Simulation summary

Hf4NiAl (space group I422)
functional: mBEEF
enthalpy of formation: -0.27 eV atom⁻¹

Ga2Al5P4Bi3 (space group R3m)
functional: r2SCAN
enthalpy of formation: -0.27 eV atom⁻¹

La2AlSn (space group Amm2)
functional: MS0
enthalpy of formation: -0.69 eV atom⁻¹

InBa₂O₃Br (space group P4/nmm, No. 129)
functional: PBEsol
enthalpy of formation: -2.32 eV atom⁻¹

Mg2ScCu (space group P4mm)
functional: LDA
enthalpy of formation: -0.09 eV atom⁻¹

LuOF (space group P2₁/c, No. 14)
functional: LDA
remark: doubtful: it includes the strain energy of another functional's geometry
enthalpy of formation: -4.16 eV atom⁻¹

OsLaNaH₆ (space group F4̄3m, No. 216)
functional: PBEsol
enthalpy of formation: -0.54 eV atom⁻¹

Li₅Se (space group P6̄2m, No. 189)
functional: MACE-MPA-0 (machine-learned potential)
enthalpy of formation: -0.47 eV atom⁻¹

Al₄GaP₄As (space group R3m, No. 160)
functional: HSE06
remark: doubtful: it includes the strain energy of another functional's geometry
enthalpy of formation: -0.67 eV atom⁻¹

IrMnO₃ (space group R3̄, No. 148)
functional: PBEsol
remark: not the ground state
enthalpy of formation: -0.99 eV atom⁻¹

Na₂K₄PSb (space group P6̄m2, No. 187)
functional: HSE06
enthalpy of formation: -0.40 eV atom⁻¹

Pb3In2O5Se (space group P4/mmm)
functional: PBEsol
enthalpy of formation: -1.08 eV atom⁻¹

Sn₂ZrS₂Se₄ (space group C2/m, No. 12)
functional: HSE06+D3(BJ)
enthalpy of formation: -0.82 eV atom⁻¹

Al4Te2SeS (space group R3m)
functional: vdW-DF-C09
enthalpy of formation: -0.56 eV atom⁻¹

RhRbS₂ (space group P3̄m1, No. 164)
functional: r2SCAN+D3(BJ)-ATM
enthalpy of formation: -0.97 eV atom⁻¹

InCuSiO₄ (space group Imma, No. 74)
functional: r2SCAN
enthalpy of formation: -1.88 eV atom⁻¹